β-trisilicon tetranitride in P6<sub>3</sub>/m, Tc on the Si site (TcSi), spin-1/2 center with charge 0, near-Cs symmetry
functional: DD-PBE0 on HSE06 geometries
integrated spin density summed over all N sites: 0.23 electrons
integrated spin density summed over all Si sites: 0.03 electrons
integrated spin density summed over all Tc sites: 0.74 electrons